{"formula": "Co7Ga", "sg": "Fm-3m", "xc": "r²SCAN", "density of states within about 0.2 eV of the Fermi energy [states/eV per atom]": 0.752, "DOS spin polarization near EF [%]": -66.94, "maximum atom-resolved spin moment [μ_B]": 1.917}
{"formula": "LaNiGe", "sg": "I4₁md, #109", "xc": "PBEsol", "density of states within about 0.2 eV of the Fermi energy [states/eV per atom]": 0.745, "VRH shear modulus G [GPa]": 32.41, "Young's modulus E in the Hill approximation [GPa]": 87.54, "C11 [GPa]": 140.5, "C12 [GPa]": 69.48, "C13 [GPa]": 77.30}
{"formula": "1T-TaS2", "sg": "P-3m1", "xc": "LDA", "density of states within about 0.2 eV of the Fermi energy [states/eV per atom]": 0.453, "mean magnitude of the group velocity on the Fermi surface [10⁵ m/s]": 5.756}
{"formula": "MoAu5", "sg": "Cmmm", "xc": "HSE06", "remark": "not the ground state", "density of states within about 0.2 eV of the Fermi energy [states/eV per atom]": 0.311, "DOS spin polarization near EF [%]": -7.58, "maximum atom-resolved spin moment [μ_B]": 3.020}
{"formula": "GePb₉", "sg": "R3m, #160", "xc": "TPSS", "remark": "doubtful", "density of states within about 0.2 eV of the Fermi energy [states/eV per atom]": 0.292}
{"formula": "La₃O₂S", "sg": "P3̄m1, #164", "xc": "r²SCAN+rVV10+SOC", "density of states within about 0.2 eV of the Fermi energy [states/eV per atom]": 0.397}
{"formula": "Zn2Al", "sg": "C2/m", "xc": "HISS", "density of states within about 0.2 eV of the Fermi energy [states/eV per atom]": 0.243}
{"formula": "TiPTe", "sg": "Immm", "xc": "r²SCAN+rVV10", "density of states within about 0.2 eV of the Fermi energy [states/eV per atom]": 0.107}
{"formula": "Rh3CuIn4", "sg": "P4/mmm", "xc": "SCAN", "density of states within about 0.2 eV of the Fermi energy [states/eV per atom]": 0.373}
{"formula": "MnAu₂Ga", "sg": "Fm3̄m, #225", "case": "-1.2% uniaxial strain along [110]", "xc": "LDA", "density of states within about 0.2 eV of the Fermi energy [states/eV per atom]": 0.432, "mean magnitude of the group velocity on the Fermi surface [10⁵ m/s]": 7.377, "DOS spin polarization near EF [%]": -17.05, "maximum atom-resolved spin moment [μ_B]": 3.671}
{"formula": "Cu₃Si", "sg": "Pm3̄m, #221", "xc": "optB88-vdW", "density of states within about 0.2 eV of the Fermi energy [states/eV per atom]": 0.309, "mean magnitude of the group velocity on the Fermi surface [10⁵ m/s]": 9.603}
{"formula": "PdIn2", "sg": "I4/mcm", "xc": "r²SCAN", "remark": "doubtful", "density of states within about 0.2 eV of the Fermi energy [states/eV per atom]": 0.349}